| compound | symmetry | case | method | ¹³C hyperfine tensor eigenvalue with the smallest absolute value [MHz] | intermediate-magnitude principal value of the ¹³C hyperfine tensor [MHz] | ¹³C hyperfine tensor eigenvalue with the largest absolute value [MHz] | core-polarization contribution to the ¹³C isotropic hyperfine coupling constant [MHz] |
|---|---|---|---|---|---|---|---|
| 4H-silicon carbide | P6<sub>3</sub>mc, no. 186 | V<sub>C</sub>-O<sub>C</sub> complex, 4H polytype, charge -1, spin 1/2, on the hexagonal site of C and the quasi-cubic site of C, about Cs symmetry, nucleus: C with 4 Si at 1.84 to 2.19 Å, 2.19 Å from the atom with the most spin, mean of 2 alike | hybrid DFT (HSE06) | 63.6 | 64.1 | 77.9 | -3.99 |